Simulation summary

| crystal | space group | theory | remark | formation energy from the elements [eV atom⁻¹] |
|---|---|---|---|---|
| orthorhombic As1 Sb1 Sn1 Zn1 | I212121 | r2SCAN+D3(BJ) | doubtful: it includes the strain energy of another functional's geometry | -0.14 |
| Cs2AlH4F | P4/mmm | RPA@r2SCAN | - | -0.94 |
| orthorhombic As3 Cu4 Hf4 P1 Si2 Sn2 | Fmm2 | r2SCAN | - | -0.48 |
| Mg4Bi3 | I-43d | HSE06 | - | -0.22 |